DFT results

compound & symmetry & system & functional & remark & result \\
\hline
Ti$_{2}$Ru$_{3}$Al (110) surface & #123 & 8.6 Å slab & r2SCAN meta-GGA & - & ⟨d$_{NN}$⟩ 2.574 Å; z$_{max}$ − z$_{min}$ of the slab's atomic positions 6.441 Å; closest atom–atom distance 2.535 Å \\
FePd2Zn & P4/mmm & (110) surface, 3.9 Å film & DFT (PBEsol) & - & ⟨d$_{NN}$⟩ 2.533 Å; z$_{max}$ − z$_{min}$ of the slab's atomic positions 2.159 Å; closest atom–atom distance 2.498 Å \\
Y$_{6}$PSe$_{3}$S$_{2}$ (010) surface & #12 & 17.7 Å slab & r2SCAN meta-GGA & - & ⟨d$_{NN}$⟩ 2.751 Å; z$_{max}$ − z$_{min}$ of the slab's atomic positions 16.24 Å; closest atom–atom distance 2.632 Å \\
Al$_{4}$PAsSb$_{2}$ (11$\bar{2}$0) surface & #156 & 4.1 Å slab & HSE06 hybrid DFT & - & ⟨d$_{NN}$⟩ 2.442 Å; z$_{max}$ − z$_{min}$ of the slab's atomic positions 2.911 Å; closest atom–atom distance 2.292 Å \\
Sc$_{2}$NbZn (110) surface & #123 & 4.3 Å slab & r2SCAN meta-GGA & - & ⟨d$_{NN}$⟩ 2.744 Å; z$_{max}$ − z$_{min}$ of the slab's atomic positions 2.421 Å; closest atom–atom distance 2.701 Å \\
LuAgTe$_{2}$ (100) surface & #113 & 6.9 Å slab & HSE06 hybrid DFT & - & ⟨d$_{NN}$⟩ 2.807 Å; z$_{max}$ − z$_{min}$ of the slab's atomic positions 6.885 Å; closest atom–atom distance 2.726 Å \\
ZnO (100) surface & #62 & 19.8 Å slab & HSE06 hybrid DFT & - & ⟨d$_{NN}$⟩ 1.927 Å; z$_{max}$ − z$_{min}$ of the slab's atomic positions 17.83 Å; closest atom–atom distance 1.847 Å \\
MgZn$_{3}$O$_{4}$ (010) surface & #11 & 4.5 Å slab & r2SCAN meta-GGA & - & ⟨d$_{NN}$⟩ 2.025 Å; z$_{max}$ − z$_{min}$ of the slab's atomic positions 2.925 Å; closest atom–atom distance 1.990 Å \\
BaZn$_{2}$ (110) surface & #74 & 10.5 Å slab & DFT (PBEsol) & - & ⟨d$_{NN}$⟩ 2.797 Å; z$_{max}$ − z$_{min}$ of the slab's atomic positions 9.112 Å; closest atom–atom distance 2.548 Å \\
SrLa$_{7}$ (100) surface & #71 & 7.4 Å slab & r2SCAN meta-GGA & - & ⟨d$_{NN}$⟩ 3.572 Å; z$_{max}$ − z$_{min}$ of the slab's atomic positions 6.259 Å; closest atom–atom distance 3.434 Å \\
MgMnAu$_{2}$ (110) surface & #225 & 6.8 Å slab & r2SCAN meta-GGA & - & ⟨d$_{NN}$⟩ 2.757 Å; z$_{max}$ − z$_{min}$ of the slab's atomic positions 4.699 Å; closest atom–atom distance 2.709 Å \\
VTaO$_{4}$ (001) surface & #14 & 7.5 Å slab & HSE06 hybrid DFT & - & ⟨d$_{NN}$⟩ 1.911 Å; z$_{max}$ − z$_{min}$ of the slab's atomic positions 6.597 Å; closest atom–atom distance 1.844 Å \\
Cu$_{2}$O (100) surface & #63 & 5.5 Å slab & r2SCAN meta-GGA & - & ⟨d$_{NN}$⟩ 1.824 Å; z$_{max}$ − z$_{min}$ of the slab's atomic positions 3.949 Å; closest atom–atom distance 1.784 Å \\
VPd$_{2}$Au (11$\bar{2}$0) surface & #160 & 4.1 Å slab & r2SCAN meta-GGA & - & ⟨d$_{NN}$⟩ 2.541 Å; z$_{max}$ − z$_{min}$ of the slab's atomic positions 2.828 Å; closest atom–atom distance 2.171 Å \\
Y$_{4}$RuIr$_{2}$ (10$\bar{1}$1) surface & #166 & 8.1 Å slab & r2SCAN meta-GGA & - & ⟨d$_{NN}$⟩ 2.766 Å; z$_{max}$ − z$_{min}$ of the slab's atomic positions 7.119 Å; closest atom–atom distance 2.668 Å \\
V2CoNiSi2 & R-3m & (11-20) surface, 7.6 Å film & r2SCAN meta-GGA & - & ⟨d$_{NN}$⟩ 2.273 Å; z$_{max}$ − z$_{min}$ of the slab's atomic positions 5.886 Å; closest atom–atom distance 2.237 Å \\
KAu3Sn3 & Pmmn & (010) surface, 11.5 Å film & r2SCAN meta-GGA & - & ⟨d$_{NN}$⟩ 2.853 Å; z$_{max}$ − z$_{min}$ of the slab's atomic positions 10.75 Å; closest atom–atom distance 2.705 Å \\
Bi3InSe6 & P21/m & (010) surface, 4.1 Å film & DFT (PBEsol) & - & ⟨d$_{NN}$⟩ 2.677 Å; z$_{max}$ − z$_{min}$ of the slab's atomic positions 3.659 Å; closest atom–atom distance 2.633 Å \\
Cs$_{2}$CuBrCl$_{6}$ (100) surface & #139 & 15.0 Å slab & r2SCAN meta-GGA & - & ⟨d$_{NN}$⟩ 2.550 Å; z$_{max}$ − z$_{min}$ of the slab's atomic positions 14.42 Å; closest atom–atom distance 2.182 Å \\
MoPt & P4/mmm & (101) surface, 6.8 Å film & r2SCAN meta-GGA & - & ⟨d$_{NN}$⟩ 2.706 Å; z$_{max}$ − z$_{min}$ of the slab's atomic positions 4.444 Å; closest atom–atom distance 2.706 Å \\
CaCo2Si2 & I4/mmm & (100) surface, 5.8 Å film & DFT (PBEsol) & - & ⟨d$_{NN}$⟩ 2.368 Å; z$_{max}$ − z$_{min}$ of the slab's atomic positions 4.121 Å; closest atom–atom distance 2.179 Å \\
LaNi$_{4}$Ge$_{2}$ (101) surface & #140 & 5.2 Å slab & r2SCAN meta-GGA & - & ⟨d$_{NN}$⟩ 2.404 Å; z$_{max}$ − z$_{min}$ of the slab's atomic positions 4.307 Å; closest atom–atom distance 2.313 Å \\
Au$_{3}$SbBi$_{2}$ & - & slab cut parallel to the (100) plane, ~14 Å slab cut parallel to {11-20} of the hexagonal parent structure, with Pb occupying the outermost Bi sites & DFT (PBEsol) & - & ⟨d$_{NN}$⟩ 2.835 Å; distance between the outermost atomic planes 11.32 Å; nearest-neighbour separation between a substitutional atom and the host film 2.958 Å \\
Ba$_{3}$MnSb$_{2}$O$_{6}$ (10$\bar{1}$0) surface & #164 & 15.0 Å slab & DFT (PBEsol) & - & ⟨d$_{NN}$⟩ 2.184 Å; z$_{max}$ − z$_{min}$ of the slab's atomic positions 13.69 Å; closest atom–atom distance 1.782 Å \\
Hf4PtS10 & C2/m & sheet, 2 layers & r2SCAN+D3(BJ) & - & ⟨d$_{NN}$⟩ 2.497 Å; distance between the outermost atomic planes 8.828 Å; mean spacing of neighbouring layers 5.902 Å \\
Rh4InSn6 & I-42m & (100) surface, 10.3 Å film & r2SCAN meta-GGA & - & ⟨d$_{NN}$⟩ 2.632 Å; z$_{max}$ − z$_{min}$ of the slab's atomic positions 9.032 Å; closest atom–atom distance 2.533 Å \\
ZrPdSn & P63/mmc & (11-20) surface, 9.3 Å film & r2SCAN meta-GGA & - & ⟨d$_{NN}$⟩ 2.787 Å; z$_{max}$ − z$_{min}$ of the slab's atomic positions 7.434 Å; closest atom–atom distance 2.632 Å \\
Ti$_{2}$TaMo$_{3}$ (110) surface & #99 & 8.9 Å slab & r2SCAN meta-GGA & - & ⟨d$_{NN}$⟩ 2.625 Å; z$_{max}$ − z$_{min}$ of the slab's atomic positions 6.710 Å; closest atom–atom distance 2.550 Å \\
SnTiNb$_{2}$S$_{8}$ & #5 & 2D form, 1-layer slab & r2SCAN+D3(BJ) & doubtful: the cells may differ in a second way, such as a distortion that only some of them made, so their differences needn't come from the stated change & ⟨d$_{NN}$⟩ 2.446 Å \\
Ba$_{2}$MgF$_{6}$ (100) surface & #139 & 8.0 Å slab & HSE06 hybrid DFT & - & ⟨d$_{NN}$⟩ 2.204 Å; z$_{max}$ − z$_{min}$ of the slab's atomic positions 6.717 Å; closest atom–atom distance 1.906 Å \\
MnPt$_{2}$Se$_{6}$ & #12 & 2D form, 1-layer slab & r2SCAN+rVV10 & - & ⟨d$_{NN}$⟩ 2.492 Å; distance between the outermost atomic planes 2.752 Å; cell length a 3.641 Å; lattice parameter b 18.82 Å \\
AgBSe$_{2}$ & - & slab cut parallel to the (110) plane, approximately 8 Å thick, indexed in the ordered unit cell, with Te on the outermost Se sites & DFT (PBEsol) & - & ⟨d$_{NN}$⟩ 2.180 Å; distance between the outermost atomic planes 7.832 Å; nearest-neighbour separation between a substitutional atom and the host film 2.164 Å \\